{"compound": "3R-CaSi2(10-11) surface", "space_group": "R-3m", "system": "film thickness 16.1 Å", "method": "DFT (r2SCAN)", "density of states within about 0.2 eV of the Fermi level [states/eV per atom]": 0.333}
{"compound": "Ru2Al3(001) surface", "space_group": "I4/mmm", "system": "film thickness 21.4 Å", "method": "revPBE", "remark": "doubtful", "density of states within about 0.2 eV of the Fermi level [states/eV per atom]": 0.224}